DFT results

## cubic BaTiO3 (Pm-3m), holes
r2SCAN + spin-orbit coupling results
thermoelectric power at 600 K and a carrier density of 1e+18 cm⁻³: 826 μV K⁻¹
thermoelectric power at 600 K and a carrier density of 1e+19 cm⁻³: 628 μV K⁻¹
thermoelectric power at 600 K and a carrier density of 1e+20 cm⁻³: 430 μV K⁻¹
thermoelectric power at 600 K and a carrier density of 1e+21 cm⁻³: 235 μV K⁻¹

## CdGa4Sb4S (R3m), conduction electrons
HSE06 + spin-orbit coupling results
thermoelectric power at 600 K and a carrier density of 1e+18 cm⁻³: -276 μV K⁻¹
thermoelectric power at 600 K and a carrier density of 1e+19 cm⁻³: -128 μV K⁻¹
thermoelectric power at 600 K and a carrier density of 1e+20 cm⁻³: -99 μV K⁻¹

## Cu2MgRh4S8 (copper magnesium rhodium sulfide) (R-3m), conduction electrons
HSE06 + spin-orbit coupling results
thermoelectric power at 600 K and a carrier density of 1e+18 cm⁻³: -589 μV K⁻¹
thermoelectric power at 600 K and a carrier density of 1e+19 cm⁻³: -392 μV K⁻¹
thermoelectric power at 600 K and a carrier density of 1e+20 cm⁻³: -203 μV K⁻¹
thermoelectric power at 600 K and a carrier density of 1e+21 cm⁻³: -63 μV K⁻¹

## gold monosulfide (AuS) (C2/m), valence-band holes
HSE06 + spin-orbit coupling results
thermoelectric power at 600 K and a carrier density of 1e+18 cm⁻³: 612 μV K⁻¹
thermoelectric power at 600 K and a carrier density of 1e+19 cm⁻³: 415 μV K⁻¹
thermoelectric power at 600 K and a carrier density of 1e+20 cm⁻³: 231 μV K⁻¹
thermoelectric power at 600 K and a carrier density of 1e+21 cm⁻³: 93 μV K⁻¹